formula	case	functional	Co-F distance at the transition state (a bond that the reaction forms) [Å]	Co-F distance at the transition state (a bond that the reaction breaks, shorter of two) [Å]	Co-F distance at the transition state (a bond that the reaction breaks, longer of two) [Å]	lower bound on the transition state's imaginary frequency [cm-1]
Co(0001) with 1.2 F/nm² on the terrace	etch step *CoF + *F → CoF2(g) (the Co is an adatom, and takes F from the terrace), simulation cell with a 0.84 nm² cross-section parallel to the surface	r²SCAN+rVV10	2.30	2.10	3.29	77